Within r2SCAN, FeCoAl2(110) (space group Fm-3m) (t_film = 8.0 Å) (remark: doubtful) is found to have a vacuum work function of 4.67 eV.

A substitutional As impurity at the S site (As_S) (site 2 of 2) in a sheet of Mo3S2Se4 (25% As doping) was studied in PBEsol (remark: doubtful), where its vacuum work function equals 5.26 eV.

cadmium telluride(001) (space group Pmmn) (t_film = 13.8 Å) was studied in r2SCAN+SOC, where its vacuum work function equals 4.51 eV. In experiments on CdTe (F-43m), the work function is 5.7 eV.

LaPd4Sn2(101) (space group I4/mcm) (t_film = 11.7 Å) was studied in r2SCAN, where its vacuum work function equals 4.05 eV.